First-principles data

PBE0-D3(BJ)/SMD//B3LYP-D4 with 12 explicit outer waters predicts that the aqueous half-reaction [MoCl2(OH)3(H2O)]⁻ + H⁺ + e⁻ ⇌ [MoCl2(OH)2(H2O)2]⁻ (remark: the method's mean absolute error on like measurements is 0.19 V) has a standard reduction potential vs SHE of 0.02 V.
scalar-relativistic Hartree-Fock predicts that an isolated neutral Ba–Re atom pair (lowest-energy state found, with respect to the isolated atoms) (remark: not checked against measurements; lacks spin-orbit coupling, which matters here) has an interaction energy (1.2 Å apart) of 141.1 eV, an interaction energy (1.3 Å apart) of 93.34 eV, an interaction energy (1.4 Å apart) of 61.76 eV, an interaction energy (1.5 Å apart) of 41.01 eV, an interaction energy (1.6 Å apart) of 27.50 eV and an interaction energy (1.8 Å apart) of 12.70 eV.
HSE06 predicts that polar orthorhombic (Pca21) ZrO2 with Y on 6.25% of the cation sites, Sc on 6.25% of the cation sites and compensating vacancies on 3.12% of the O sites (stress-free, one quasi-random Zr28Y2Sc2O62 cell) (remark: not checked against measurements; a more distorted form of the stress-free polar phase is lower) has a calculated band gap (counting any defect levels) of 5.18 eV.
r²SCAN gives an O atom (bonded to 3 Ga; 3.15 Å from the defect) at an O vacancy (charge 0; the missing O was bonded to 2 Ga and 2 Zn; nearest metals Ga at 1.4 Å, Ga at 1.6 Å, Zn at 2.3 Å, Zn at 2.8 Å and Zn at 2.9 Å) in amorphous gallium zinc oxide with an atomic Ga:Zn ratio of 1:1 (remark: such values missed their lab check; a learned potential made the glass) a quadrupole coupling C_Q of ¹⁷O of 5.37 MHz and a field-gradient asymmetry η of 0.31.
r²SCAN predicts that Sc-substituted wurtzite GaN (8.33% cation-site substitution) ((0001) film, 0% biaxial strain, one Ga₄₄Sc₄N₄₈ SQS, lowest-barrier unconstrained switching path found, 48 f.u.) (remark: not checked against measurements) has a switching barrier of 103.5 meV per formula unit.
r2SCAN+rVV10 predicts that the band of the Si-H stretch of SiH bonded to two Cl and Ge (one mode per cell) at the reacting site after the step SiH2Cl2(g) → SiHCl2* + H* (at neighbouring atoms of two dimers in one row (bare Ge and bare Ge)) on clean 2×1-reconstructed Si(001) surface (2.4 nm² supercell) (remark: not checked against measurements; this method's intensities are noisy on Si and Ge, and weak ones by twofold or more; the product may have lower forms) has an infrared intensity (per cell, field normal to the surface) of 12 km/mol.
GGA-PBEsol predicts that a Σ = 21 (42̄1) symmetrical tilt boundary about [112̄] in f.c.c. aluminum (remark: the same calculation in r2SCAN missed its lab check) has a grain boundary energy of 0.514 J/m².
PBEsol ΔSCF on r2SCAN+rVV10 geometries gives a surface Ir atom (bonded to 9 Ir, and to C and Ru of the adsorbate; 0.2 Å above the adsorbate-free surface's top heavy atom; one of 2 alike) beside intact adsorbed RuCp2 on pristine Ir(111) (θ = 0.98 nm⁻²) (remark: its lab check passed, but had no case like this; partly dissociated, with a bond stretched by over 18%; at best metastable, as a reacted form is lower) a core-level Ir 4f7/2 binding energy (from the Fermi level, calibrated to one measured line) of 60.51 eV and a core-level Ir 4f7/2 binding-energy shift (relative to the substrate's own line) of -0.29 eV.
LAK with a full core hole on r2SCAN geometries predicts that an O atom (neighbours Ga at 1.83 Å (which has 4 O), Ga at 2.06 Å (5 O), In at 2.07 Å (5 O)) in amorphous multicomponent oxide with In, Ga and Zn cations in a mole ratio of 3:1:1 (quenched sample no. 3, free of defects, convolved with a 1 eV broadening function, energies calibrated on the observed peak of ZnO) (remark: not checked against measurements; a learned potential made the glass) has a peak cross-section of the O K-edge absorption (1st of 3 peaks) of 0.78 Mb, a peak cross-section of the O K-edge absorption (2nd of 3 peaks) of 0.86 Mb and a peak cross-section of the O K-edge absorption (3rd of 3 peaks) of 0.36 Mb.
r2SCAN+rVV10 gives one Ne atom in amorphous silicon oxycarbide with 9% C and no H (modelled as Si42C10O64) (at one cell's bottleneck, in a ring of 9 Si and 9 O atoms, centred 2.44 Å from the nearest atom of the undisturbed glass, closest contact Ne to O 2.49 Å, at the transition state) (remark: the glass is a bond-switching model) a harmonic wavenumber of the guest with the glass held still (highest mode) of 190 cm-1 and a harmonic wavenumber of the guest with the glass held still (2nd highest mode) of 120 cm-1.
r2SCAN on HSE06 geometries predicts that the vacancy–H complex (V_O–Hᵢ) in hexagonal La₂O₃ (P3̄m1, #164) (charge -2, spin 3/2, on the O site with 4 La at a mean 2.39 Å, about C3v symmetry, nucleus: La with 6 O at 2.41 to 2.78 Å, with the most spin) (remark: the ground state is unsure) has a net spin on the atom (in its Voronoi cell) of 0.434 electrons.
transition-state theory on rev-vdW-DF2//r2SCAN+rVV10 gives AsH3 adsorbed on bare Ge(100), with buckled dimers (p(2×2)) (1.28 nm² cell) (remark: this method missed its lab check on desorption) a Arrhenius activation energy of molecular desorption (250 °C) of 0.50 eV, a log10 of the rate constant of molecular desorption in s⁻¹ (150 °C) of 9.2, a log10 of the rate constant of molecular desorption in s⁻¹ (250 °C) of 10.4, a log10 of the rate constant of molecular desorption in s⁻¹ (350 °C) of 11.2 and a log10 of the rate constant of molecular desorption in s⁻¹ (450 °C) of 11.7.
B3LYP-D4/C-PCM gives the first intermediate in the aqueous cleavage of the Si-O bond of SiF3-OGe(OH)3 (a cluster model of SiGe's oxide) by acid hydrolysis with H3O⁺ (3 further explicit waters, etchant at 1 mol/L, associative path; at this point: adduct) a Si-O distance (bond to the leaving group) of 1.633 Å.
ωB97M-V//ωB97X-D3(BJ) gives the gas-phase dissociative electron attachment e⁻ + Nb(O)H3 → NbH3 + O⁻ (remark: not checked against measurements; unsure, as CCSD(T) disagrees; a structure keeps a stray imaginary mode) a thermochemical threshold energy at 0 K of 6.30 eV.
ωB97X-D3(BJ) predicts that the gas-phase abstraction SnCl4 + SiH3 → SnCl3 + SiH3Cl has an activation entropy at 298 K and 1 bar (from separated reactants, doublet path) of -134.6 J/(mol K) and a zero-point contribution to the activation enthalpy (from separated reactants, doublet path) of 8.7 kJ/mol.
PBE0-D3(BJ)//ωB97X-D3(BJ) predicts that the gas-phase EI fragmentation pathway S(O)H + e⁻ → SH + O⁺ + 2e⁻ (remark: not checked against measurements) has a thermochemical threshold energy at 0 K of 18.07 eV.
r²SCAN gives a free-standing (100) nanofilm (thickness 3.1 nm) of Co1 Si2 (Fm3̄m, #225) (thickness 23 atomic layers, two Si-terminated surfaces, T = 300 K, I ∥ [001]) (remark: not checked against measurements) a ballistic conductance per width of 31.0 G₀/nm, a ballistic conductance per cross-sectional area of 0.774 ×10¹⁵ S/m², a ratio to the bulk's ballistic conductance per area of 0.977 and a ratio to the bulk's conductivity (at the same constant relaxation time) of 0.878.
HSE06 (relaxed in HSE06) gives interstitial H in amorphous In-Ga-Zn oxide (In:Ga:Zn = 3:2:1) (174-atom sample no. 4) (remark: a learned potential made the glass; not checked against measurements; the RPA puts such levels lower in energy) a transition level below conduction band (+1/-1, between each charge's most stable site, counting only the hydride at -1) of -0.98 eV and a transition level below conduction band (+1/-1, between each charge's most stable site) of -0.68 eV.
rev-vdW-DF2 predicts that Mo(NH₂)F₂ on β-Mo₂N(001) with both Mo and N atoms in the terminating layer has a shortest bond from adsorbate Mo to surface Mo of 2.62 Å, a shortest bond from adsorbate F to surface Mo of 2.07 Å, a shortest bond from adsorbate N to surface Mo of 2.11 Å, a longest Mo-F bond length within the adsorbate of 2.05 Å, a Mo-N bond length within the adsorbate of 2.08 Å and a N-H bond length within the adsorbate of 1.03 Å.
one-shot HSE06 on r2SCAN+rVV10 orbitals and geometries gives an unsupported (110) nanosheet of 10 cation layers taken from cubic rock-salt MgO (Fm-3m) ((2×2) cell, 1 NH₃(ads)/50 Å² on each side) (remark: not checked against measurements; sensitive to the arrangement of H) a change in ionisation energy from the bare film (from the bulk band edge, mean of both faces) of -0.05 eV.
r2SCAN ΔSCF on r2SCAN+rVV10 geometries predicts that a surface Ni atom (bonded to H and 4 Si, and to Si of the adsorbate; 0.2 Å above the adsorbate-free surface's top heavy atom) beside intact adsorbed SiH3(NiPr2) on clean NiSi(010) surface (indexed in Pnma with b as the shortest axis) (θ = 0.89 nm⁻²) (remark: its lab check passed, but had no case like this; the thin slab distorts; the surface is metastable, as it has a lower form; its calibration, in a metal, may not carry over) has a core-level Ni 2p3/2 binding energy (from the Fermi level, calibrated to one measured line) of 853.85 eV.
ωB97M-V//ωB97X-D3(BJ) predicts that gas-phase negative ion formation via e⁻ + SiH₃F → SiH₂F⁻ + H (remark: not checked against measurements) has a thermochemical threshold energy at 0 K of 2.46 eV.
PBE0-D3(BJ) on r2SCAN+rVV10 geometries gives one H2 molecule in amorphous SiN:H network in which H makes up 20% of the atoms (Si₄₄N₆₂H₂₆ cell) (lowest-energy site in one cell, centered 2.26 Å from the nearest atom of the pristine glass, shortest H–H contact 2.25 Å) (remark: not checked against measurements; the glass is a bond-switching model) a solution energy (from the free gas, negative if bound) of -0.19 eV.
LAK ΔSCF on r2SCAN geometries gives a metal with a share of the trapped electrons at an O vacancy (charge 0) in low-density non-crystalline InGaZnO₄ (mass density 5.53 g/cm³) (remark: not checked against measurements; a learned potential made the glass; some sites may ionize in a larger cell; some sites include a lasting rearrangement of the glass) a core-level In 3d binding-energy shift (relative to its element's mean in the defect-free film, highest of 25 sites where that is In) of 0.59 eV, a scatter (1σ) of the core-level In 3d binding-energy shift (over 25 sites where that is In) of 0.33 eV, a core-level In 3d binding-energy shift (relative to its element's mean in the defect-free film, mean over the 3 sites where it's bonded to 3 O) of 0.15 eV and a core-level In 3d binding-energy shift (relative to its element's mean in the defect-free film, mean over the 20 sites where it's bonded to 4 O) of -0.37 eV.
CCSD(T)//ωB97X-D3(BJ) predicts that gaseous LaF2 (name: lanthanum difluoride) (remark: not checked against measurements; the ion may have a lower form) has an adiabatic electron affinity of 1.09 eV and an anion vertical detachment energy of 1.21 eV.
transition-state theory on HSE06-D3(BJ)//r2SCAN+rVV10 predicts that the reaction O-H* + Si2H6 → O-SiH2(SiH3)* + H2 on a-SiO₂ with a surface OH coverage of 4.1 per nm² (1.45 nm² supercell, gas pressure 10 Pa) (remark: r2SCAN+rVV10 missed its lab check on sticking probabilities; one patch of a glass that a learned potential made; the slab has a lower form) has a Arrhenius activation energy of the reaction from the adsorbed state (250 °C) of 1.49 eV, a log10 of the rate constant of the reaction from the adsorbed state in s⁻¹ (250 °C) of -3.7, a log10 of the reverse rate constant in s⁻¹ (250 °C) of -10.8 and a log10 of the reaction probability per collision (250 °C) of -13.8.
DD-r2SCAN gives interstitial H in wurtzite AlN (P63mc) (net spin 0 μB at charge +1 and 1 μB at charge 0, in a metastable form at charge +1) (remark: one charge is never the lowest (negative U); one vibration describes it poorly; from an extrapolated curve; such barriers missed their lab check, and real ones can be far lower) a classical capture barrier from the configuration-coordinate curves (electron capture at charge +1) of 0.04 eV and a Marcus capture barrier (electron capture at charge +1) of 0.07 eV.
r²SCAN predicts that a Zn atom (neighbours O at 1.89, 1.95 and 2.01 Å; H at 1.64 Å; nearest metal Zn at 3.06 Å; 1.64 Å from the defect) at interstitial H (charge -1; as H on metal; nearest metals Zn at 1.6 Å, Zn at 1.8 Å, Zn at 1.9 Å, Zn at 3.3 Å and Zn at 3.4 Å) in amorphous Ga-Zn oxide (Ga:Zn = 1:5) (remark: not checked against measurements; a learned potential made the glass; usually not the lowest form at this charge; without the cell's charged background, about 0.2 eV higher per unit of positive charge; with the core hole its sign may differ) has an initial-state Zn 1s binding-energy shift (relative to its element's mean in the defect-free film) of 0.21 eV and an initial-state Zn 1s binding-energy shift (relative to the same atom without the defect) of 0.04 eV.
PBEsol + Landauer transport predicts that grain-boundary H in fcc Cu (Σ13 symmetric tilt, plane (431), axis [1̄11]) (solute in interstitial positions, 1.02 per nm² of boundary area) (remark: the same calculation in r2SCAN missed its lab check on pure metals' clean boundaries; may not be converged) has a specific resistance added to the clean boundary's of 0.022 fΩ m², a specific resistance of 0.163 fΩ m², a mean electron reflection probability of 15.8 % and a Landauer conductance per area of 0.9743 ×10¹⁵ S/m².
PBE0-D3(BJ)//ωB97X-D3(BJ) gives the gas-phase ion-pair formation e⁻ + IrCp(CO)2 → IrCp(CO)⁻ + CO⁺ + e⁻ (remark: not checked against measurements) a thermochemical threshold energy at 0 K of 15.52 eV.
HSE06 ΔSCF on r2SCAN+rVV10 geometries predicts that a Hf atom (in C12H27HfO3; bonded to 3 O, and to 3 O of the surface) of the adsorbed product of the step O-H* + Hf(OtBu)4 → O-Hf(OtBu)3* + tBuOH on hydroxylated (0001) surface of α-Al₂O₃ with a bridging OH density of 15.3 nm⁻² (θ = 0.73 nm⁻²) (remark: its lab check passed, but had no case like this; its calibration, in a metal, may not carry over; the product may have lower forms; less sure for a transition metal in a compound) has a core-level Hf 4f7/2 binding energy (from the vacuum level of the adsorbate-free surface, calibrated to one measured line) of 19.92 eV.
transition-state theory on HSE06-D3(BJ)//r2SCAN+rVV10 with a ωB97M-V cluster correction gives the etch step (*Ge)2(*GeH)Si(OH) + H2O(g) → (*Ge)2Si(OH)2 + *GeH2 (H2O breaking the Si-Ge dimer bond) on (2×1)-reconstructed Si₀.₅Ge₀.₅(100) surface with each dimer atom terminated by one hydrogen atom (site: Si, initial bonds: O 1.66 Å, Ge 2.39 Å, Ge 2.39 Å, Ge 2.46 Å, bond broken: 2.46 Å, cell area: 1.22 nm²) (remark: r2SCAN+rVV10 missed its lab check on barriers; one random arrangement of the alloy) a log10 of the rate of crossing the barrier in s⁻¹ (from the gas at 1 Torr, per free site, 25 °C) of -11.7, a log10 of the rate of crossing the barrier in s⁻¹ (from the gas at 1 Torr, per free site, 250 °C) of -5.7, a log10 of the rate of crossing the barrier in s⁻¹ (from the gas at 1 Torr, per free site, 600 °C) of -2.4, a log10 of the rate constant of crossing the barrier in s⁻¹ (from the adsorbed state, 25 °C) of -7.9, a log10 of the rate constant of crossing the barrier in s⁻¹ (from the adsorbed state, 250 °C) of 0.6 and a log10 of the rate constant of crossing the barrier in s⁻¹ (from the adsorbed state, 600 °C) of 5.1.